According to PBE+U, tetragonal CoVBiO$_6$ (space group P4$_2$nm, #102) has an energy of formation of -1.65 eV per atom.

According to PET-OMAD-S (machine-learned potential), Sn2N2S (space group P63/mmc) (remark: doubtful: the cell is unstable against strain in DFT) has an elastic constant C11 of 165.2 GPa, an elastic constant C12 of 169.0 GPa, an elastic constant C13 of 100.7 GPa, an elastic constant C33 of 169.5 GPa and an elastic constant C44 of -16.44 GPa.

At the DFT-LDA level, Zn2SnGeO6 (space group R3) (-1% uniaxial strain along [0001]) shows a mean electron mass of 0.22 electron masses.

According to MACE-MPA-0+D3(BJ) (machine-learned potential), monoclinic In$_7$GaP$_6$As$_2$ (space group Pm, #6) (remark: without LO-TO splitting) has a top optical phonon of 343 cm⁻¹.

According to DFT (PBEsol), tetragonal BaPbSn$_2$O$_6$ (space group P4/mmm, #123) (+0.5% [100] uniaxial strain) has an energy relative to the unstrained cell of 0.198 meV/atom and a uniaxial stress, positive in tension of 1.152 GPa.

According to SevenNet-l3i5 (machine-learned potential), wurtzite CuCl (space group P63mc) (-1% biaxial strain in the (0001) plane) has an energy relative to the unstrained cell of 0.763 meV/atom and a mean in-plane stress, positive in tension of -0.613 GPa.

At the DFT (PBE) level, tetragonal PtNi$_6$Al (space group P4/mmm, #123) (remark: doubtful: it includes the strain energy of another functional's geometry) shows an energy of formation of -0.22 eV per atom.

At the DFT (PBEsol) level, tetragonal Ba$_2$MnVO$_6$ (space group P4/mmm, #123) shows a net moment of 0.30 μB per atom.